First-principles data

r2SCAN on HSE06 geometries predicts that a B_i center in c-BN (charge 0, spin 1/2, about C2v symmetry, nucleus: B with 1 N at 1.28 Å and 2 B at 1.55 Å, part of the defect, 1.28 Å from the atom with the most spin) (remark: in a test radical the isotropic part was over 25% off the all-electron value) has an isotropic ¹¹B hyperfine coupling constant of -45.5 MHz and a b(¹¹B) (A∥ = a + 2b) of 17.3 MHz.
HSE06 predicts that the Sn_Si–B_Si center in quartz (SiO2) [P3221, trigonal] (charge 0, spin 1/2, about C1 symmetry, nucleus: B with 4 O at 1.40 to 1.50 Å, part of the defect, 1.5 Å from the atom with the most spin) (remark: in a test radical the isotropic part was over 25% off the all-electron value) has an isotropic ¹¹B hyperfine coupling constant of -19.2 MHz and a b(¹¹B) (A∥ = a + 2b) of -2.58 MHz.
PBEsol on HSE06 geometries predicts that the H_i–B_Si center in beta-Si3N4 (charge -1, spin 1/2, about C1 symmetry, nucleus: B with 4 N at 1.60 to 1.62 Å, part of the defect, 2.94 Å from the atom with the most spin) (remark: this charge is never the stable one) has an isotropic ¹¹B hyperfine coupling constant of 0.16 MHz, a b(¹¹B) (A∥ = a + 2b) of 0.83 MHz, a ¹¹B quadrupolar coupling constant C_Q of -0.29 MHz and a spin density integrated over the atom's Voronoi cell of 0.001 electrons.
r2SCAN on HSE06 geometries gives the B_C–B_C center in 4H-SiC (4H polytype, charge -1, spin 1/2, on the quasi-cubic site of C and the quasi-cubic site of C, about Cs symmetry, nucleus: B with 4 Si at 1.92 to 1.96 Å, part of the defect and with the most spin, mean of 2 alike) (remark: in a test radical the isotropic part was over 25% off the all-electron value) an isotropic ¹¹B hyperfine coupling constant of 35.7 MHz and a b(¹¹B) (A∥ = a + 2b) of 16.6 MHz.